Computed values

With revPBE+D3, we obtain for monoclinic chromium trichloride (CrCl3) (space group C2/m) (remark: D3 may have made this false) a spin magnetic moment μS on the chromium atom of 2.63 μ_B. Experimentally, CrCl3 (hexagonal) has an ordered moment of 2.7 μB (for Cr, neutron diffraction).